According to r2SCAN+U, BaCo₂Si₂O₇ [C2/c] has a total magnetic moment per atom of 0.00 μ_B/atom. At the r²SCAN level, CaDyScSe₄ [P2/m] shows a B_0 of 48 GPa. According to r2SCAN+rVV10, Na₂MgSn₂S₆ [C2/m] has a volume per atom of 21.8 A^3/atom. At the r²SCAN level, LiMg₃Hg [Cmcm] shows an E_f of -0.21 eV/atom. At the r²SCAN level, XA-type Fe₂CoSi shows a volume per atom of 10.8 A^3/atom. At the r²SCAN level, wurtzite MgSe shows a shear modulus μ of 17 GPa and a tensile modulus of 47 GPa. According to Boltzmann equation in the hybrid HSE06, HgIn2S4 [Fd-3m] (temperature: 300) has an orientationally averaged κ_ph at T = 300 K from the BTE with HSE06 force constants of 1.90 W/m·K, a phonon thermal conductivity κ_ph in the direction where it is lowest, from the Boltzmann equation with HSE06 at 300 K of 1.90 W/m·K, a lattice thermal conductivity anisotropy ratio κ_max/κ_min at 300 K (BTE, HSE06) of 1.00, a mean relative phonon linewidth at 300 K (BTE, HSE06) of 3.84 % and a coherence fraction κ_C/κ_L at 300 K (HSE06, BTE) of 14.65 %. According to r²SCAN, MgCdO₂ [Pna2₁] has an E_f of -2.02 eV/atom.